Relaxed structures from a DFT study of these cases:
- a regular Si-Si bond with added 2 F near the interface of Si4O5N2 on Si(001)
- a regular Si-Si bond near the interface of Si4O5N2 on Si(001)

They can include metastable forms and reference structures, such as a clean host or a free molecule. Learned potentials proposed many of the starting structures, and made any amorphous part.

A periodic cell (F2H6N22O54Si154), relaxed in r2SCAN:
238
Lattice="11.5491 0 0 0 11.5491 0 -0.5436 -0.5228 28.8671" pbc="T T T"
O 10.928 7.263 0.177
Si 9.293 3.758 0.331
O 0.381 11.339 0.306
O 3.29 11.312 0.308
F 6.616 3.657 0.353
Si 10.284 11.377 0.515
Si 2.322 3.557 0.599
Si 4.929 11.232 0.613
O 5.14 5.991 0.704
Si 4.564 7.504 0.672
Si 9.468 7.424 0.994
Si 2.261 7.592 1.009
Si 5.19 3.394 1.068
Si 1.837 11.348 1.113
Si 9.511 1.776 1.746
O 5.546 8.084 1.838
Si 1.754 5.518 1.98
Si 9.538 9.549 1.967
Si 5.491 1.428 2.131
Si 9.239 5.43 2.09
Si 1.84 1.845 2.186
Si 5.337 5.338 2.251
Si 5.511 9.668 2.298
Si 1.8 9.424 2.377
Si 7.576 1.712 3.26
Si 11.328 1.874 3.346
Si 11.301 5.513 3.324
Si 7.359 5.608 3.448
Si 7.6 9.649 3.393
Si 11.32 9.446 3.513
Si 3.681 1.746 3.611
Si 3.495 5.634 3.596
Si 3.66 9.584 3.745
Si 7.474 3.642 4.74
Si 7.482 7.615 4.717
Si 11.343 11.462 4.749
Si 7.575 -0.065 4.819
Si 11.343 3.7 4.818
Si 11.307 7.46 4.764
Si 3.66 3.701 4.92
Si 3.631 7.568 4.933
Si 3.619 -0.075 5.044
Si 9.39 7.534 6.135
Si 1.638 -0.099 6.238
Si 9.471 -0.101 6.185
Si 1.701 3.684 6.224
Si 5.615 3.677 6.213
Si 9.397 3.696 6.154
Si 1.659 7.543 6.199
Si 5.612 7.559 6.189
Si 5.639 11.434 6.213
Si 9.4 5.627 7.535
Si 1.661 9.491 7.532
Si 5.595 9.49 7.548
Si 9.434 9.484 7.506
Si 1.69 1.787 7.609
Si 5.602 1.771 7.591
Si 9.438 1.795 7.569
Si 1.713 5.628 7.574
Si 5.625 5.629 7.554
Si 3.653 1.758 8.915
Si 7.517 1.765 8.94
Si 3.672 5.635 8.911
Si 7.516 5.632 8.946
Si 11.331 5.633 8.929
Si 3.618 9.499 8.858
Si 7.521 9.497 8.902
Si 11.33 9.5 8.918
Si 11.341 1.784 8.966
Si 3.641 7.601 10.248
Si 3.637 -0.166 10.278
Si 7.508 -0.155 10.318
Si 11.353 -0.151 10.325
Si -0.192 3.701 10.301
Si 3.667 3.681 10.259
Si 7.507 3.686 10.276
Si -0.189 7.592 10.274
Si 7.518 7.589 10.275
Si 9.421 3.649 11.623
Si 1.758 3.663 11.639
Si 5.582 3.689 11.629
Si 9.448 7.612 11.63
Si 5.568 7.665 11.603
Si 1.749 -0.167 11.691
Si 5.548 -0.157 11.658
Si 9.436 -0.148 11.691
Si 1.733 7.565 11.656
Si 9.469 5.62 12.847
Si 5.526 5.702 12.847
Si 5.552 1.761 13.018
Si 1.747 5.593 12.965
Si 1.738 1.76 13.063
Si 9.431 1.767 13.064
Si 1.793 9.466 13.085
Si 5.605 9.526 13.111
Si 9.438 9.498 13.08
Si 7.504 5.782 14.046
Si -0.221 5.443 14.253
Si 3.687 5.679 14.314
Si -0.19 1.712 14.445
Si 7.47 1.729 14.388
Si 3.666 1.815 14.442
Si -0.162 9.425 14.406
Si 3.706 9.461 14.533
Si 7.547 9.626 14.52
Si 7.323 3.865 15.291
Si -0.126 7.367 15.533
Si 7.526 7.551 15.601
Si -0.186 -0.231 15.819
Si 3.734 -0.099 15.824
Si -0.265 3.616 15.84
Si 3.609 3.811 15.752
Si 3.733 7.476 15.884
Si 7.622 -0.013 16.064
Si 9.067 3.86 16.751
Si 5.621 4.446 16.808
Si 9.489 7.082 16.783
Si 1.683 6.882 16.938
Si 1.748 0.17 17.038
Si 5.782 6.798 16.963
H 1.73 1.668 17.055
Si 1.703 4.37 17.076
Si 5.584 -0.044 17.316
N 9.293 5.426 17.421
Si 9.686 -0.034 17.493
O 8.304 2.757 17.778
O 1.371 7.848 18.24
O 5.369 10.105 18.212
N 5.658 1.339 18.437
O 6.042 3.95 18.353
N 9.788 7.629 18.421
O 6.294 6.961 18.521
O 9.492 10.231 18.47
O 10.243 1.123 18.553
Si 6.906 2.597 18.612
O 1.99 3.699 18.557
Si 9.719 6.001 18.955
Si 1.853 -0.063 19.376
Si 9.402 8.931 19.428
O 11.152 5.436 19.465
N 3.57 -0.112 19.623
O 3.425 8.659 19.568
Si 4.438 9.931 19.558
Si 1.816 8.368 19.699
Si 4.552 1.311 19.802
Si 7.155 7.05 19.897
N 1.055 1.478 19.966
Si 1.938 3.027 20.038
N 7.811 8.657 20.013
Si 10.876 1.32 20.056
O 7.414 2.323 20.115
N 8.509 5.916 20.137
N 1.197 9.983 20.076
N 3.499 2.514 20.582
O 1.375 7.091 20.687
O 7.572 -0.303 20.785
Si 0.466 5.689 20.824
O 10.382 9.016 20.774
O 5.427 9.696 20.816
O 10.608 -0.015 20.919
O 10.17 2.497 20.929
O 1.347 4.285 20.981
H 6.167 6.821 20.95
Si 7.033 9.745 21.063
Si 7.066 1.18 21.236
Si -0.097 10.188 21.197
N 5.386 1.145 21.35
Si 9.042 5.639 21.745
N 10.781 5.849 22.044
H 2.918 0.513 22.098
Si 3.901 1.599 22.086
O 8.64 4.154 22.245
Si 9.265 2.667 22.294
O 8.018 1.635 22.457
O 8.139 6.706 22.565
O 7.353 9.286 22.597
O 0.533 10.378 22.691
Si 7.268 7.833 23.314
O 5.675 7.457 23.353
O 10.17 2.448 23.608
O 3.98 2.027 23.659
H 1.297 4.662 23.74
Si 11.014 6.121 23.736
O 10.874 7.706 24.102
Si 1.012 10.901 24.178
H 7.115 4.417 24.349
N 0.909 5.393 24.322
O 3.245 8.141 24.298
O 2.521 -0.063 24.377
O 9.683 5.521 24.466
O 0.086 0.583 24.651
Si 4.719 7.55 24.652
Si 3.612 1.016 24.922
N 7.883 7.78 24.913
Si 10.493 1.669 24.983
N 7.105 5.073 25.116
N 0.895 9.495 25.142
Si 8.432 6.122 25.307
O 4.914 0.184 25.406
F 7.163 2.411 25.419
O 4.58 6.075 25.352
Si 10.94 8.734 25.363
O 9.803 9.875 25.44
Si 2.216 8.505 25.524
O 9.262 0.87 25.651
N 5.397 8.607 25.821
O 10.95 2.788 26.047
Si 1.433 5.518 25.971
Si 7.078 8.829 26.028
N 7.278 10.545 26.026
Si 5.741 5.226 26.125
O 3.13 1.94 26.162
O 1.85 7.065 26.17
Si 8.915 10.97 26.257
O 2.597 4.478 26.439
Si 5.892 -0.169 26.668
N 5.22 3.676 26.664
O 10.928 7.907 26.749
O 2.976 9.344 26.663
Si 6.639 2.682 26.897
N 8.911 6.154 26.939
Si 3.556 3.275 27.017
N 0.079 5.254 27.02
Si 4.46 9.023 27.185
O 6.263 1.204 27.44
Si -0.278 3.613 27.389
O 6.31 6.042 27.421
Si 10.506 6.494 27.437
O 7.479 8.381 27.542
O 7.906 3.211 27.769
Si 7.655 6.8 27.936
N 5.101 10.442 27.902
O 9.209 10.945 27.852
O 0.959 2.83 28.071
O 4.368 7.783 28.195
H 1.226 7.337 28.514
O 10.207 3.609 28.591
N 3.385 2.993 28.748

A periodic cell (F2H6N22O54Si154), relaxed in r2SCAN:
238
Lattice="11.5491 0 0 0 11.5491 0 -0.5436 -0.5228 28.8671" pbc="T T T"
F 6.564 4.158 0.166
O 10.921 7.285 0.157
Si 9.322 3.794 0.292
O 0.415 11.362 0.34
O 3.348 11.421 0.376
Si 5.093 4.69 0.537
Si 4.493 7.616 0.534
Si 10.315 11.406 0.54
Si 2.367 3.59 0.555
Si 4.993 11.525 0.634
Si 9.464 7.438 0.982
Si 2.246 7.585 1.067
Si 1.873 11.395 1.15
O 5.611 8.097 1.621
Si 9.542 1.803 1.758
Si 1.801 5.481 2.015
Si 9.567 9.547 1.976
Si 9.259 5.423 2.075
Si 1.898 1.89 2.203
Si 5.58 9.659 2.244
Si 5.539 1.936 2.293
Si 1.819 9.439 2.384
Si 5.415 4.489 2.712
Si 7.648 1.699 3.341
Si 11.323 5.48 3.335
Si 11.369 1.877 3.351
Si 7.625 9.561 3.4
Si 7.427 5.436 3.515
Si 11.344 9.43 3.524
Si 3.686 1.714 3.699
Si 3.511 5.411 3.673
Si 3.725 9.471 3.698
Si 7.488 7.512 4.713
Si 11.337 7.428 4.76
Si 7.598 11.408 4.822
Si 11.368 11.444 4.752
Si 7.594 3.551 4.882
Si 11.358 3.673 4.856
Si 3.701 7.441 4.892
Si 3.662 11.361 5.021
Si 3.582 3.582 5.099
Si 9.413 7.466 6.129
Si 1.709 7.466 6.168
Si 5.639 7.494 6.203
Si 1.674 11.382 6.225
Si 5.665 11.381 6.218
Si 9.495 11.396 6.191
Si 1.644 3.612 6.35
Si 5.637 3.619 6.254
Si 9.474 3.634 6.269
Si 1.691 9.421 7.513
Si 9.454 9.425 7.499
Si 5.62 1.709 7.614
Si 9.473 1.711 7.621
Si 1.72 5.595 7.613
Si 5.644 5.577 7.581
Si 9.437 5.596 7.58
Si 5.616 9.438 7.55
Si 1.688 1.685 7.656
Si 3.667 1.708 8.932
Si 3.687 5.598 8.931
Si 11.356 9.438 8.908
Si 3.635 9.455 8.857
Si 7.542 9.452 8.903
Si 7.533 1.714 8.961
Si 11.357 1.693 9.02
Si 7.535 5.598 8.968
Si 11.351 5.61 8.975
Si 3.677 3.639 10.267
Si 7.521 3.646 10.285
Si -0.175 3.651 10.308
Si -0.177 7.564 10.304
Si 3.652 7.57 10.258
Si 7.53 7.557 10.289
Si 3.648 11.336 10.287
Si 7.52 11.345 10.33
Si -0.183 11.316 10.354
Si 1.769 3.631 11.646
Si 9.434 3.616 11.627
Si 5.593 3.66 11.631
Si 5.577 7.644 11.611
Si 9.455 7.59 11.646
Si 1.763 -0.208 11.706
Si 5.556 -0.192 11.665
Si 9.442 -0.195 11.705
Si 1.748 7.542 11.671
Si 9.475 5.592 12.845
Si 5.53 5.677 12.844
Si 5.558 1.734 13.016
Si 1.753 5.566 12.967
Si 1.743 1.731 13.066
Si 9.438 1.735 13.062
Si 1.803 9.439 13.103
Si 5.609 9.503 13.121
Si 9.436 9.469 13.101
Si 7.508 5.765 14.039
Si -0.218 5.428 14.249
Si 3.691 5.662 14.31
Si -0.188 1.7 14.443
Si 7.474 1.713 14.384
Si 3.671 1.799 14.44
Si -0.158 9.411 14.415
Si 3.711 9.448 14.542
Si 7.545 9.615 14.531
Si 7.32 3.852 15.282
Si -0.131 7.352 15.53
Si 7.519 7.537 15.593
Si 3.603 3.798 15.747
Si -0.185 -0.236 15.817
Si 3.735 -0.107 15.825
Si -0.271 3.609 15.835
Si 3.729 7.463 15.876
Si 7.621 -0.017 16.064
Si 9.059 3.861 16.745
Si 5.613 4.447 16.792
Si 9.479 7.078 16.773
Si 1.679 6.881 16.931
Si 1.746 0.183 17.029
H 1.733 1.682 17.028
Si 5.771 6.796 16.953
Si 1.692 4.375 17.06
Si 5.582 -0.037 17.314
N 9.271 5.426 17.419
Si 9.684 -0.02 17.481
O 8.294 2.758 17.768
O 1.375 7.862 18.223
O 5.361 10.119 18.217
O 6.032 3.967 18.34
N 5.651 1.356 18.422
N 9.77 7.638 18.407
O 10.233 1.146 18.535
O 1.965 3.72 18.547
O 6.267 6.978 18.512
O 9.495 10.245 18.456
Si 6.894 2.616 18.6
Si 9.687 6.013 18.951
Si 1.837 -0.036 19.363
Si 9.389 8.945 19.41
O 11.121 5.448 19.456
N 3.555 -0.088 19.613
O 3.413 8.684 19.577
Si 4.426 9.956 19.561
Si 1.803 8.392 19.685
Si 4.537 1.336 19.78
Si 7.126 7.088 19.886
Si 10.854 1.348 20.043
N 1.035 1.503 19.959
Si 1.914 3.054 20.028
N 7.792 8.692 19.987
N 1.176 10.006 20.049
O 7.395 2.372 20.108
N 8.474 5.953 20.133
N 3.482 2.547 20.551
O 7.558 -0.252 20.738
O 1.353 7.116 20.67
Si 0.438 5.719 20.808
O 10.367 9.034 20.757
O 5.42 9.733 20.817
O 10.577 0.007 20.892
O 10.146 2.526 20.917
H 6.139 6.874 20.945
O 1.319 4.313 20.972
Si 7.031 9.795 21.035
Si 7.048 1.221 21.217
Si -0.118 10.216 21.168
N 5.368 1.179 21.329
Si 9.006 5.694 21.742
N 10.747 5.915 22.018
H 2.904 0.555 22.073
Si 3.883 1.644 22.052
O 8.616 4.203 22.236
Si 9.238 2.713 22.279
O 7.996 1.673 22.443
O 8.11 6.77 22.565
O 7.39 9.369 22.569
O 0.526 10.43 22.65
O 5.661 7.613 23.343
Si 7.265 7.93 23.307
O 3.958 2.094 23.616
O 10.134 2.509 23.597
H 1.298 4.842 23.697
Si 10.98 6.241 23.695
O 10.794 7.824 24.049
Si 0.995 10.966 24.132
O 2.51 -0.01 24.329
H 7.131 4.511 24.3
N 0.897 5.572 24.272
O 3.23 8.275 24.276
O 9.674 5.616 24.447
O 0.074 0.653 24.596
Si 4.706 7.708 24.643
Si 3.602 1.068 24.867
N 7.854 7.883 24.915
Si 10.5 1.745 24.968
N 7.099 5.178 25.056
N 0.853 9.569 25.1
O 4.569 6.219 25.309
Si 8.422 6.223 25.283
Si 10.906 8.813 25.338
O 4.93 0.279 25.351
F 7.2 2.528 25.361
Si 2.198 8.632 25.5
O 9.781 9.958 25.451
O 9.295 0.963 25.703
N 5.371 8.761 25.833
Si 1.428 5.649 25.916
O 11.005 2.878 25.993
Si 5.729 5.353 26.047
Si 7.06 8.943 26.04
N 7.285 10.661 26.043
O 3.108 1.99 26.104
O 2.57 4.541 26.244
O 1.883 7.185 26.177
Si 8.926 11.059 26.288
N 5.205 3.789 26.549
Si 5.901 -0.022 26.636
O 2.936 9.594 26.556
O 10.932 7.958 26.71
Si 6.649 2.815 26.826
Si 3.525 3.369 26.863
N 8.913 6.234 26.911
N 0.106 5.326 26.995
Si 4.392 9.276 27.149
O 6.322 6.181 27.327
O 6.251 1.361 27.39
Si -0.241 3.675 27.355
Si 10.512 6.55 27.413
O 7.491 8.482 27.544
O 7.923 3.27 27.736
Si 7.665 6.892 27.906
N 5.077 10.66 27.886
O 9.239 10.994 27.877
O 0.953 2.842 28.059
O 4.167 8.107 28.192
O 10.221 3.671 28.539
N 3.379 3.203 28.608
H 1.202 7.251 28.561
O 4.333 5.645 28.813

A periodic cell (F2H6N22O54Si154, charge +2), relaxed in r2SCAN:
238
Lattice="11.5491 0 0 0 11.5491 0 -0.5436 -0.5228 28.8671" pbc="T T T"
O 10.925 7.264 0.151
O 0.386 11.305 0.318
Si 9.286 3.755 0.376
O 3.302 11.247 0.362
Si 4.401 7.42 0.528
Si 10.29 11.37 0.523
Si 2.303 3.529 0.6
Si 5.218 2.921 0.688
O 5.024 5.91 0.73
Si 4.923 11.107 0.662
F 6.465 3.891 0.793
Si 2.14 7.591 0.941
Si 9.477 7.429 0.979
Si 1.828 11.309 1.137
Si 9.537 1.767 1.758
O 5.381 7.842 1.911
Si 1.804 5.506 1.966
Si 9.55 9.537 1.966
Si 9.335 5.444 2.093
Si 5.516 1.317 2.223
Si 1.832 1.822 2.179
Si 5.49 6.085 2.34
Si 1.79 9.388 2.393
Si 5.5 9.523 2.37
Si 7.627 1.701 3.279
Si 11.367 5.505 3.348
Si 11.336 1.863 3.366
Si 7.62 9.579 3.398
Si 7.494 5.631 3.476
Si 11.316 9.426 3.532
Si 3.652 1.749 3.62
Si 3.567 5.618 3.576
Si 3.64 9.525 3.78
Si 7.473 3.637 4.739
Si 11.366 3.691 4.83
Si 11.333 7.448 4.786
Si 7.532 7.605 4.793
Si 7.568 11.444 4.811
Si 11.355 11.446 4.756
Si 3.7 3.7 4.92
Si 3.64 7.524 4.988
Si 3.635 11.451 5.04
Si 1.651 -0.108 6.239
Si 1.726 3.684 6.224
Si 5.635 3.672 6.23
Si 9.409 3.695 6.152
Si 1.663 7.525 6.235
Si 5.632 7.541 6.223
Si 9.44 7.522 6.187
Si 5.648 11.417 6.22
Si 9.474 11.429 6.18
Si 1.683 9.488 7.544
Si 9.454 9.484 7.527
Si 1.714 1.782 7.605
Si 5.615 1.757 7.596
Si 9.44 1.784 7.558
Si 1.726 5.61 7.598
Si 5.64 5.614 7.582
Si 9.415 5.607 7.56
Si 5.607 9.481 7.567
Si 3.667 1.749 8.921
Si 7.53 1.755 8.943
Si 3.683 5.624 8.931
Si 11.344 5.615 8.949
Si 3.632 9.492 8.874
Si 7.537 9.489 8.915
Si 11.351 9.499 8.931
Si 11.352 1.778 8.953
Si 7.53 5.62 8.967
Si 3.649 -0.171 10.287
Si 7.519 -0.16 10.325
Si -0.182 -0.149 10.327
Si -0.184 3.682 10.308
Si 3.677 3.668 10.269
Si 7.516 3.671 10.286
Si -0.178 7.585 10.279
Si 3.65 7.594 10.26
Si 7.528 7.581 10.286
Si 9.429 3.638 11.63
Si 1.765 3.651 11.644
Si 5.591 3.68 11.636
Si 9.459 7.607 11.635
Si 5.577 7.661 11.612
Si 1.759 -0.168 11.696
Si 5.558 -0.162 11.664
Si 9.448 -0.151 11.693
Si 1.741 7.558 11.663
Si 9.476 5.613 12.846
Si 5.531 5.695 12.849
Si 5.559 1.754 13.024
Si 1.751 5.584 12.966
Si 1.745 1.754 13.071
Si 9.437 1.76 13.069
Si 1.798 9.463 13.086
Si 5.611 9.523 13.115
Si 9.445 9.495 13.081
Si 7.51 5.778 14.044
Si -0.217 5.436 14.252
Si 3.69 5.673 14.312
Si -0.186 1.708 14.448
Si 7.475 1.723 14.39
Si 3.673 1.811 14.446
Si -0.157 9.422 14.406
Si 3.709 9.459 14.531
Si 7.553 9.626 14.519
Si 7.324 3.861 15.286
Si -0.127 7.362 15.529
Si 7.525 7.549 15.595
Si -0.184 -0.234 15.817
Si 3.736 -0.103 15.823
Si -0.265 3.614 15.84
Si 3.61 3.808 15.752
Si 3.73 7.474 15.876
Si 7.625 -0.016 16.063
Si 9.066 3.857 16.747
Si 5.621 4.448 16.802
Si 9.485 7.08 16.776
Si 1.682 6.879 16.932
Si 1.748 0.175 17.03
H 1.732 1.674 17.04
Si 5.776 6.8 16.953
Si 1.702 4.373 17.071
Si 5.586 -0.046 17.312
N 9.282 5.425 17.414
Si 9.685 -0.036 17.488
O 8.304 2.753 17.771
O 1.369 7.845 18.231
O 5.368 10.107 18.212
O 6.043 3.955 18.346
N 5.658 1.343 18.426
N 9.777 7.627 18.414
O 10.24 1.119 18.549
O 6.275 6.97 18.514
O 9.484 10.231 18.463
Si 6.904 2.601 18.604
O 1.982 3.708 18.554
Si 9.702 6.001 18.948
Si 1.846 -0.056 19.365
Si 9.392 8.93 19.418
O 11.133 5.432 19.459
N 3.563 -0.108 19.616
O 3.42 8.662 19.568
Si 4.431 9.935 19.554
Si 1.811 8.371 19.689
Si 4.546 1.315 19.783
Si 7.136 7.06 19.885
N 1.049 1.484 19.961
Si 1.928 3.034 20.032
N 7.802 8.661 20.007
Si 10.871 1.322 20.05
O 7.407 2.334 20.111
N 8.488 5.925 20.132
N 1.189 9.987 20.06
N 3.493 2.521 20.571
O 1.36 7.096 20.681
O 7.572 -0.294 20.776
Si 0.454 5.695 20.809
O 10.37 9.017 20.765
O 5.419 9.705 20.816
O 10.611 -0.007 20.929
O 10.155 2.502 20.915
H 6.156 6.835 20.949
O 1.334 4.291 20.98
Si 7.026 9.756 21.047
Si 7.057 1.186 21.223
Si -0.104 10.184 21.177
N 5.377 1.143 21.335
Si 9.021 5.644 21.731
N 10.76 5.865 22.03
H 2.896 0.529 22.094
Si 3.895 1.601 22.058
O 8.628 4.163 22.249
Si 9.248 2.672 22.272
O 8 1.644 22.454
O 8.122 6.696 22.59
O 7.346 9.302 22.591
O 0.534 10.341 22.679
Si 7.258 7.853 23.299
O 5.662 7.476 23.355
O 4.001 2.01 23.645
O 10.157 2.452 23.587
H 1.328 4.766 23.684
Si 10.989 6.158 23.707
O 10.837 7.746 24.074
Si 1.012 10.887 24.145
H 7.055 4.492 24.303
N 0.89 5.44 24.3
O 3.228 8.171 24.319
O 2.531 -0.099 24.364
O 9.683 5.553 24.483
O 0.094 0.577 24.608
Si 4.707 7.585 24.644
Si 3.599 1.004 24.884
Si 10.516 1.672 24.942
N 7.857 7.808 24.915
N 7.099 5.063 25.138
N 0.876 9.509 25.156
Si 8.415 6.148 25.292
Si 10.912 8.755 25.344
O 4.571 6.115 25.369
O 4.887 0.208 25.472
F 7.161 2.33 25.524
Si 2.192 8.519 25.539
O 9.767 9.89 25.453
O 9.296 0.9 25.674
N 5.391 8.646 25.819
Si 1.391 5.548 25.942
O 11.02 2.791 25.99
Si 7.074 8.873 26.032
O 3.075 1.961 26.094
Si 5.73 5.263 26.126
N 7.259 10.611 26.096
O 1.839 7.077 26.194
Si 8.918 11.009 26.272
O 2.563 4.512 26.429
Si 5.85 -0.135 26.735
N 5.178 3.711 26.67
O 10.899 7.908 26.722
O 2.957 9.321 26.713
Si 6.571 2.717 26.931
Si 3.507 3.29 26.915
N 8.877 6.159 26.934
N 0.051 5.26 27
Si 4.459 9.032 27.178
Si -0.295 3.613 27.341
Si 10.478 6.499 27.406
O 6.285 6.042 27.451
O 7.458 8.397 27.546
O 6.055 1.291 27.573
Si 7.639 6.815 27.931
O 9.214 10.977 27.869
O 7.697 3.235 27.958
N 5.092 10.428 27.951
O 0.93 2.857 28.084
O 4.442 7.805 28.236
O 10.121 3.563 28.474
H 1.118 7.39 28.459
N 3.368 2.906 28.663

A periodic cell (F2H6N22O54Si154), relaxed in r2SCAN:
238
Lattice="11.5491 0 0 0 11.5491 0 -0.5436 -0.5228 28.8671" pbc="T T T"
O 10.883 7.261 0.133
O 0.387 11.28 0.265
O 3.293 11.312 0.329
Si 10.299 11.386 0.492
Si 2.196 3.547 0.649
Si 9.225 3.779 0.592
O 5.22 6.065 0.581
Si 4.55 7.539 0.639
Si 4.936 11.232 0.609
Si 9.449 7.427 0.983
Si 2.25 7.594 0.994
Si 4.982 3.422 1.112
Si 1.824 11.308 1.114
Si 9.584 1.752 1.83
O 5.514 8.081 1.843
Si 1.802 5.558 2.029
Si 9.547 9.556 1.956
Si 5.581 1.427 2.072
Si 5.606 5.419 2.082
Si 1.798 1.762 2.219
F 3.678 3.579 2.157
Si 9.407 5.498 2.212
Si 5.518 9.668 2.305
Si 1.824 9.404 2.391
Si 7.617 1.703 3.27
Si 11.356 1.833 3.43
Si 11.422 5.565 3.423
Si 7.616 9.652 3.392
Si 3.688 5.638 3.546
Si 7.483 5.648 3.471
Si 11.337 9.444 3.515
Si 3.709 1.669 3.628
Si 3.685 9.562 3.764
Si 7.502 3.649 4.737
Si 7.529 7.641 4.748
Si 7.595 -0.073 4.832
Si 11.359 7.497 4.823
Si 11.365 11.432 4.797
Si 3.712 3.683 4.925
Si 11.393 3.702 4.854
Si 3.708 7.542 4.926
Si 3.665 11.429 5.075
Si 9.486 -0.113 6.21
Si 1.758 3.689 6.242
Si 5.65 3.672 6.227
Si 9.427 3.702 6.16
Si 1.733 7.544 6.209
Si 9.43 7.548 6.17
Si 5.659 7.567 6.214
Si 5.677 11.417 6.242
Si 1.677 -0.112 6.259
Si 9.426 5.628 7.548
Si 9.459 9.486 7.541
Si 1.728 1.786 7.615
Si 5.639 1.766 7.602
Si 9.463 1.797 7.574
Si 1.748 5.631 7.587
Si 5.66 5.627 7.563
Si 1.712 9.485 7.552
Si 5.639 9.485 7.582
Si 3.686 1.755 8.922
Si 3.704 5.636 8.921
Si 11.359 5.635 8.935
Si 3.657 9.499 8.881
Si 7.553 9.493 8.937
Si 11.369 9.497 8.928
Si 7.547 1.761 8.952
Si 11.371 1.783 8.964
Si 7.542 5.631 8.96
Si -0.169 -0.15 10.327
Si 3.665 -0.163 10.289
Si 7.534 -0.152 10.335
Si -0.17 3.699 10.3
Si 3.69 3.679 10.262
Si 7.528 3.683 10.283
Si -0.167 7.59 10.282
Si 3.667 7.598 10.26
Si 7.541 7.582 10.294
Si 9.442 3.648 11.623
Si 1.777 3.662 11.638
Si 5.602 3.688 11.633
Si 9.471 7.609 11.639
Si 5.588 7.663 11.616
Si 1.771 -0.164 11.694
Si 5.569 -0.155 11.668
Si 9.463 -0.148 11.696
Si 1.754 7.562 11.66
Si 9.485 5.616 12.848
Si 5.54 5.698 12.852
Si 5.565 1.763 13.021
Si 1.76 5.59 12.965
Si 1.751 1.762 13.063
Si 9.447 1.768 13.064
Si 1.807 9.467 13.083
Si 5.619 9.528 13.115
Si 9.453 9.499 13.082
Si 7.519 5.779 14.044
Si -0.209 5.439 14.252
Si 3.696 5.677 14.312
Si -0.18 1.714 14.444
Si 7.482 1.729 14.385
Si 3.676 1.818 14.44
Si -0.148 9.424 14.403
Si 3.715 9.463 14.529
Si 7.559 9.629 14.518
Si 7.327 3.863 15.287
Si -0.124 7.366 15.527
Si 7.529 7.553 15.592
Si 3.61 3.812 15.75
Si -0.185 -0.231 15.811
Si 3.734 -0.096 15.817
Si -0.263 3.616 15.839
Si 3.732 7.478 15.875
Si 7.622 -0.011 16.059
Si 9.066 3.86 16.748
Si 5.621 4.45 16.799
Si 9.487 7.084 16.772
Si 5.776 6.803 16.945
Si 1.683 6.88 16.928
Si 1.746 0.179 17.025
H 1.731 1.677 17.042
Si 1.701 4.374 17.067
Si 5.579 -0.04 17.307
N 9.284 5.429 17.41
Si 9.68 -0.036 17.478
O 8.301 2.762 17.78
O 1.363 7.842 18.23
O 5.358 10.11 18.203
O 6.038 3.959 18.346
N 5.65 1.346 18.427
N 9.774 7.632 18.411
O 10.236 1.119 18.538
O 6.273 6.976 18.505
O 9.477 10.233 18.458
Si 6.898 2.605 18.605
O 1.979 3.71 18.551
Si 9.697 6.005 18.945
Si 1.837 -0.056 19.358
Si 9.383 8.934 19.415
O 11.128 5.437 19.456
Si 4.42 9.937 19.544
N 3.554 -0.106 19.608
O 3.409 8.664 19.561
Si 1.8 8.371 19.687
Si 4.536 1.317 19.785
Si 7.13 7.063 19.881
Si 10.861 1.321 20.042
N 1.038 1.485 19.954
Si 1.917 3.035 20.029
N 7.792 8.667 20
N 1.178 9.988 20.049
O 7.395 2.332 20.112
N 8.478 5.925 20.119
N 3.479 2.52 20.566
O 1.348 7.098 20.679
O 7.557 -0.293 20.779
Si 0.438 5.695 20.816
O 10.363 9.02 20.76
O 5.407 9.708 20.803
O 10.601 -0.008 20.918
O 10.137 2.502 20.895
H 6.138 6.837 20.931
O 1.319 4.289 20.974
Si 7.012 9.755 21.048
Si 7.042 1.187 21.228
Si -0.11 10.186 21.176
N 5.363 1.149 21.338
Si 9.001 5.651 21.728
N 10.739 5.857 22.026
H 2.892 0.515 22.079
Si 3.874 1.602 22.062
O 8.604 4.162 22.22
Si 9.238 2.679 22.26
O 7.988 1.65 22.454
O 8.095 6.722 22.544
O 7.314 9.297 22.586
O 0.539 10.345 22.663
O 5.621 7.471 23.338
Si 7.216 7.843 23.297
O 3.947 2.035 23.634
O 10.161 2.461 23.56
Si 10.952 6.134 23.716
H 1.179 4.626 23.751
O 10.813 7.722 24.067
Si 0.997 10.878 24.15
H 7.081 4.403 24.32
N 0.836 5.398 24.309
O 3.185 8.133 24.298
O 2.506 -0.083 24.363
O 9.616 5.537 24.443
O 0.054 0.558 24.584
Si 4.667 7.558 24.64
Si 3.581 1.02 24.892
Si 10.478 1.657 24.922
N 7.833 7.805 24.896
N 7.001 5.139 25.005
N 0.849 9.485 25.129
O 4.502 6.084 25.347
Si 8.355 6.139 25.27
Si 10.887 8.737 25.337
O 4.91 0.235 25.385
O 9.761 9.884 25.437
Si 2.156 8.481 25.526
O 9.219 0.874 25.563
N 5.353 8.632 25.794
O 10.994 2.75 25.98
Si 1.337 5.496 25.964
Si 7.036 8.851 26.018
N 7.249 10.57 26.032
O 3.076 1.945 26.118
Si 5.685 5.235 26.081
F 7.724 2.933 26.227
O 1.772 7.042 26.17
Si 8.888 10.999 26.239
O 2.506 4.454 26.401
Si 5.869 -0.128 26.657
N 5.173 3.691 26.708
O 10.864 7.891 26.71
O 2.917 9.334 26.656
N 8.834 6.151 26.906
Si 3.479 3.275 26.985
N -0.029 5.217 27.004
Si 4.417 9.066 27.154
Si 6.558 2.81 27.281
O 6.252 1.241 27.434
Si -0.464 3.583 27.354
O 6.267 6.063 27.358
Si 10.431 6.485 27.397
O 7.436 8.392 27.533
O 9.203 11.023 27.835
Si 7.602 6.805 27.918
N 5.059 10.483 27.868
O 0.68 2.85 28.217
O 9.734 3.514 28.239
O 4.369 7.856 28.195
H 1.178 7.351 28.514
N 3.263 3.001 28.677
O 7.18 3.288 28.716
